Simulation summary

1. Ba2As (space group I4/mmm, tetragonal), (110) surface plane: RPBE RPBE ΔE_ads(*H) -0.42 eV, RPBE-calculated adsorption energy E_ads for CH3 0.70 eV, E_ads(H) − E_ads(CH3) (RPBE) -1.12 eV
2. NiAuSn2 (space group P-3m1, trigonal): r2SCAN meta-GGA density ρ 10.48 g cm⁻³, signed distance to the hull of all other phases (positive above) -23 meV per atom, atomization energy per atom 3.85 eV atom⁻¹, total density of states (TDOS) at EF 0.47 per eV per atom
3. Sc5GeTe4 (space group C2/m, monoclinic), (101) surface plane: r2SCAN meta-GGA surface energy γ 0.57 J/m^2
4. Ca2Al7 (space group R-3m, rhombohedral), (10-17) surface plane: r2SCAN meta-GGA surface energy γ 0.88 J/m^2
5. Y2Si (space group Cmcm), (132) surface: r2SCAN meta-GGA surface energy γ 1.12 J/m^2
6. WAlSi (space group P3212, trigonal), (2-1-11) surface plane: r2SCAN meta-GGA vacuum work function 4.56 eV
7. Zr2Si (space group P-62m, hexagonal), (30-31) surface plane: r2SCAN meta-GGA surface energy γ 2.10 J/m^2
8. LuAM (Lu4Al2O9), He interstitial defect: r2SCAN meta-GGA binding energy of a single interstitial He atom -0.70 eV, change in cell volume induced by one extra helium atom 3.2 Å3, M_tot(host cell + one He atom) − M_tot(host cell) 0.00 μB
9. MnAl3 (space group Pnma), no spin: r2SCAN meta-GGA density ρ 3.89 g cm⁻³, atomization energy per atom 3.58 eV atom⁻¹, total density of states (TDOS) at EF 0.134 per eV per atom [measured: MnAl3 (phase not stated): density 3.896 g/cm³ (X-ray)]
10. ScHf2N3 (space group Immm, orthorhombic): r2SCAN meta-GGA density ρ 10.71 g cm⁻³, signed distance to the hull of all other phases (positive above) -1 meV per atom, atomization energy per atom 7.23 eV atom⁻¹, total density of states (TDOS) at EF 0.25 per eV per atom
11. Hf5ZrN5 (space group C2/m, monoclinic), interstitial N: r2SCAN meta-GGA binding energy of a single interstitial N atom 3.49 eV, change in cell volume induced by one extra nitrogen atom 0.1 Å3, M_tot(host cell + one N atom) − M_tot(host cell) 0.00 μB
12. TaNbO4 (space group C2/m): HSEsol volume per atom 13.2 Å³/atom
13. Cs2TiS3 (space group Cmcm, orthorhombic): r²SCAN+rVV10 total magnetic moment per atom 0.00 μB/atom
14. In2O3 (space group Pbcn, orthorhombic): r²SCAN+rVV10 density ρ 7.53 g cm⁻³, signed distance to the hull of all other phases (positive above) 29 meV per atom, atomization energy per atom 4.62 eV atom⁻¹ [measured: In2O3 (Ia-3): cohesive energy 4.46 eV per atom (heats of formation); In2O3 (phase not stated): density 7.179 g/cm³ (cubic)]
15. AgSn11O24 (space group P2/m, monoclinic): r2SCAN meta-GGA volume per atom 12.1 Å³/atom
16. Ta2WGa2 (space group P4/mbm, tetragonal): r2SCAN meta-GGA calculated Eg 0.00 eV
17. Co3InSnS2 (space group R-3m, rhombohedral), (10-17) surface plane, nonmagnetic calculation: r²SCAN+rVV10 (remark: may be polar) surface energy γ 1.53 J/m^2
18. BaSrAuGe3 (space group Fmmm, orthorhombic), (111) surface plane: r2SCAN meta-GGA vacuum work function 3.12 eV
19. ordered Sn0.25Ge2.75N4 (space group Pm, monoclinic): r²SCANh total magnetic moment per atom 0.00 μB/atom
20. alpha-ThSi2: GGA-PBEsol density ρ 7.99 g cm⁻³, signed distance to the hull of all other phases (positive above) 9 meV per atom, total density of states (TDOS) at EF 0.74 per eV per atom [measured: density 7.9 g/cm³ (tetragonal, 298 K)]
21. Sc3OsC4 (space group Immm, orthorhombic), (001) surface plane: r²SCAN+rVV10 vacuum work function 2.24 eV
22. Zr15TaO32 (space group P1, triclinic): r2SCAN meta-GGA density ρ 6.07 g cm⁻³, signed distance to the hull of all other phases (positive above) 13 meV per atom, atomization energy per atom 7.51 eV atom⁻¹
23. VO (space group Pmmn, orthorhombic): r²SCAN+U+rVV10 bulk modulus 185 GPa
24. MgZn2Te2S (space group Imm2): HSE06 hybrid DFT calculated Eg 2.60 eV
25. Magnéli phase V3O5 (space group P2/c, monoclinic): r²SCAN+U+rVV10 bulk modulus 215 GPa [measured: bulk modulus 269 GPa (single crystal, isothermal, linear PV fit, diamond anvil cell XRD)]
26. HfNi2Al5 (space group I4/mmm, tetragonal), (101) surface plane, nonmagnetic calculation: r2SCAN meta-GGA surface energy γ 1.84 J/m^2
27. Ti3V3C (space group Fd-3m, cubic), (110) surface plane: r2SCAN meta-GGA surface energy γ 2.09 J/m^2
28. moganite (SiO2) (space group C2/c, monoclinic), F interstitial defect: r²SCAN, against HSE06's band edges depth of the defect's deepest level from the nearer band edge 3.36 eV, energy of the defect's acceptor level (E_VBM = 0) 3.36 eV
29. FeCu3Al6 (space group P3m1, trigonal): r2SCAN meta-GGA volume per atom 14.4 Å³/atom
30. La2MgCo2 (space group P4/mbm, tetragonal), (001) surface plane: r2SCAN meta-GGA vacuum work function 2.19 eV
31. Rb3PS4 (space group Pnma, orthorhombic), (110) surface plane: r²SCAN+rVV10 surface energy γ 0.33 J/m^2
32. PdSbO4 (space group Cmmm, orthorhombic): r2SCAN meta-GGA total magnetic moment per atom 0.00 μB/atom